crystal & theory & valence band offset of the film with respect to the substrate [eV] & conduction band offset of the film with respect to the substrate [eV] \\
\hline
rhombohedral cadmium cyanamide (01$\bar{1}$2) deposited on PbFCl-type lanthanum fluorosulfide (001) & r2SCAN+rVV10 with HSE06 band edges & 0.73 & 1.97 \\